r²SCAN run on (010)-oriented orthorhombic RuCoCu₂Al₅ surface (space group Imm2), 6.2-Å-thick slab (remark: doubtful: it includes the strain energy of another functional's geometry) finished: surface energy = 1.33 J/m2
GGA-PBEsol run on CaAs2 (space group P21/m), (010) surface, 9.4 Å film finished: surface energy = 0.79 J/m2
N12 run on (110)-oriented tetragonal Ir₅Pt surface (space group P4/mmm), 5.8-Å-thick slab (remark: doubtful: it includes the strain energy of another functional's geometry) finished: surface energy = 2.91 J/m2
HSE run on (100)-oriented orthorhombic La₂Rh₂Pd surface (space group Immm), 4.6-Å-thick slab (remark: doubtful: it includes the strain energy of another functional's geometry) finished: surface energy = 1.04 J/m2
HSE12 run on SrGaAlSe4 (space group P4/nbm), (101) surface, 4.8 Å film (remark: doubtful: it includes the strain energy of another functional's geometry) finished: surface energy = 0.28 J/m2
PET-MAD-S 1.6 (machine-learned potential) run on VMo4Ge3 (space group I4/mcm), (101) surface, 10.9 Å film finished: surface energy = 2.06 J/m2
r²SCAN run on (001)-oriented cubic WSTe surface (space group F-43m), 10.2-Å-thick slab finished: surface energy = 0.41 J/m2
r2SCAN+SOC run on (110)-oriented tetragonal TiRuRhZn surface (space group P4mm), 4.3-Å-thick slab finished: surface energy = 2.20 J/m2
BEEF-vdW run on (101)-oriented tetragonal Lu₂Cu₂In surface (space group P4/mbm), 9.8-Å-thick slab (remark: doubtful: it includes the strain energy of another functional's geometry) finished: surface energy = 1.30 J/m2
r²SCAN run on (001)-oriented monoclinic MnFe₃Ni₂ surface (space group C2/m), 5.2-Å-thick slab (remark: doubtful: it includes the strain energy of another functional's geometry) finished: surface energy = 1.85 J/m2
GGA-PBEsol run on (100)-oriented tetragonal IrCo₄ surface (space group I4/m), 8.4-Å-thick slab finished: surface energy = 3.04 J/m2
PET-OMAD-S (machine-learned potential) run on (110)-oriented tetragonal Zr₄AuIn₃ surface (space group P4/mmm), 6.6-Å-thick slab finished: surface energy = 1.39 J/m2
GGA-PBEsol run on (001)-oriented monoclinic NdP₅ surface (space group P2₁/m), 10.4-Å-thick slab (remark: doubtful: the result may owe much to the strain of another method's geometry) finished: surface energy = 0.97 J/m2
HSE run on TiTe4 (space group P4/mcc), (110) surface, 9.1 Å film (remark: doubtful: it includes the strain energy of another functional's geometry) finished: surface energy = 0.02 J/m2
r²SCAN run on LaMnRuP2 (space group I-4m2), (100) surface, 8.0 Å film (remark: doubtful: it includes the strain energy of another functional's geometry) finished: surface energy = 1.27 J/m2
r2SCAN+D3(BJ) run on (110)-oriented orthorhombic Sr₂CaAu surface (space group Pnma), 9.4-Å-thick slab finished: surface energy = 0.61 J/m2
LDA run on YAgS2 (space group C2), (100) surface, 6.6 Å film (remark: doubtful: it includes the strain energy of another functional's geometry) finished: surface energy = 0.63 J/m2
HISS run on (100)-oriented orthorhombic Hf₂WIrO₈ surface (space group Cmm2), 10.2-Å-thick slab (remark: doubtful: it includes the strain energy of another functional's geometry) finished: surface energy = 2.07 J/m2
PET-OMat-S (machine-learned potential) run on (100)-oriented tetragonal CaMgCu surface (space group P4/nmm), 16.9-Å-thick slab finished: surface energy = 0.67 J/m2
r²SCAN run on (10-11)-oriented rhombohedral CaSn₂Bi₂ surface (space group R-3m), 3.9-Å-thick slab finished: surface energy = 0.55 J/m2
HISS run on (100)-oriented orthorhombic Sr₂ZnPAs surface (space group Cmc2₁), 6.3-Å-thick slab (remark: doubtful: it includes the strain energy of another functional's geometry) finished: surface energy = 0.99 J/m2
WC run on GaTaO4 (space group C2/m), (110) surface, 10.8 Å film (remark: doubtful: it includes the strain energy of another functional's geometry) finished: surface energy = 0.85 J/m2
GGA-PBEsol run on (100)-oriented tetragonal CaIrPtSi₂ surface (space group P4/nmm), 8.2-Å-thick slab finished: surface energy = 1.64 J/m2
MACE-MPA-0 (machine-learned potential) run on (001)-oriented orthorhombic TaRh surface (space group Pmma), 4.8-Å-thick slab finished: surface energy = 1.90 J/m2
HSE run on Pd7Cu5 (space group C2/m), (100) surface, 3.6 Å film (remark: doubtful: it includes the strain energy of another functional's geometry) finished: surface energy = 1.56 J/m2
r²SCAN run on (100)-oriented tetragonal Nb₅W₂ surface (space group I4/mmm), 4.8-Å-thick slab finished: surface energy = 2.89 J/m2
r²SCAN run on Zr2TaGe2 (space group P4/mbm), (101) surface, 9.9 Å film finished: surface energy = 2.30 J/m2
PET-MAD-S 1.6 (machine-learned potential) run on (010)-oriented orthorhombic Ag₃InSn₂ surface (space group Cmcm), 12.8-Å-thick slab finished: surface energy = 0.74 J/m2
PET-MAD-S 1.6 (machine-learned potential) run on (100)-oriented tetragonal Zr₄NbN₄ surface (space group I4/m), 14.1-Å-thick slab finished: surface energy = 2.32 J/m2
GGA-PBEsol run on (100)-oriented tetragonal Ni₆GeTe₂ surface (space group I4mm), 3.7-Å-thick slab finished: surface energy = 1.36 J/m2
optB88-vdW run on Sn4SbP2 (space group R-3m), (10-11) surface, 7.0 Å film (remark: doubtful: it includes the strain energy of another functional's geometry) finished: surface energy = 0.59 J/m2
HSE run on (100)-oriented tetragonal Ag₃AsS₄ surface (space group I-42m), 11.3-Å-thick slab finished: surface energy = 0.28 J/m2